Computed values

formula  space group  functional  remark  result
NaLiTa2S4  P-3m1  r2SCAN+D3(BJ)  -  lowest optical phonon frequency at Γ (imaginary shown as negative) 48.71 1/cm; average electronic part of the relative permittivity 10.44; long-wavelength refractive index n∞ averaged over polarisation directions 3.232
K3BrI2  Imm2  PET-OMAD-S (machine-learned potential)  -  lowest optical phonon frequency at Γ (imaginary shown as negative) 16.32 1/cm
CuInSTe  R3m  PBEsol  -  lowest optical phonon frequency at Γ (imaginary shown as negative) 36.61 1/cm
tetragonal AsB2In2P5  I-4m2, No. 119  PET-OMat-S (machine-learned potential)  doubtful: it relaxed to a cell whose proportions differ from the given one's by over 8%  lowest optical phonon frequency at Γ (imaginary shown as negative) -29.41 1/cm